Calculated properties

Crystal & Case & Theory & Remark & Mean number of Pd nearest neighbors per Pd atom & Average CN of Si around Pd & Average CN of Pd around Si \\
\hline
amorphous phase of Pd$_{80}$Si$_{20}$ & nonmagnetic calculation, bond cutoff 0.45 Å above the sum of the covalent radii & DFT-r2SCAN & a learned potential made the glass & 9.67 & 2.11 & 8.45 \\